First-principles data

With hybrid DFT (HSE06), we obtain for Cs3Au3P2 (R-3m) (+0.75% uniaxial strain along [11-20]) a c-axis lattice parameter of 20.32 Å, a density of 6.514 g/cm^3, an average nearest-neighbour interatomic distance of 2.864 Å, a minimum first-shell coordination distance d_min of Au of 2.386 Å, a longest Au bond length in the first coordination shell of 2.387 Å and a mean lateral strain ε_lat of -0.224 %. With r²SCANh, we obtain for Mg5CdS4Te2 (P3m1, trigonal) a calculated band gap Eg of 2.1 eV. Calculations on TaV2MoO6 (R3) (at 5 GPa) with hybrid DFT (HSE06) (remark: doubtful) yield a net magnetic moment μ of 0.3 μ_B/atom. With DD-RSH-CAM, we obtain for Ga2Te3 (Cc) a calculated band gap Eg of 1.4 eV. As measured, Ga2Te3 (sphalerite type, F-43m) has a band gap of 1.1 eV.